Simulation summary

[HSE06] an N vacancy near the interface of Si4O5N2 on Si(001), 1.0 Å into the amorphous Si4O5N2 from interface 2, at a site bonded to 3 Si (remark: one site in one model; the defect moves or rebonds away from this site; this method missed its lab check): isotropic part of the 29Si hyperfine tensor at the atom with the largest spin, charge state 0 = -307.0 MHz
[HSE06] H_i near the SiO2/4H-SiC interface, polar (0001) and (000-1) faces, 4.6 Å into the 4H-SiC from interface 1, the Si face, (0001), of 4H-SiC against SiO2, bonded to 1 C + 1 Si at charge +1, bonded to 3 Si at charge -1 (remark: one site in one model; this method missed its lab check): isotropic part of the 29Si hyperfine tensor at the atom with the largest spin, charge state 0 = -143.3 MHz
[HSE06] V_N defect in the interface region of Si3N4 on Si(111), 4.2 Å from interface 2 in a-Si3N4, coordinated by 3 Si (remark: one site in one model; this method missed its lab check): isotropic part of the 29Si hyperfine tensor at the atom with the largest spin, charge state 0 = -794.0 MHz
[HSE06] O vacancy near the interface of SiO2 on Si3N4, 2.6 Å from interface 2 in a-SiO2, coordinated by 2 Si (remark: one site in one model; this method missed its lab check): isotropic part of the 29Si hyperfine tensor at the atom with the largest spin, charge state +1 = -1196.6 MHz